DFT results

rhombohedral Ca2NiSi [R3m, #160]
functional: DFT-HSE06
calculated bandgap: 0.00 eV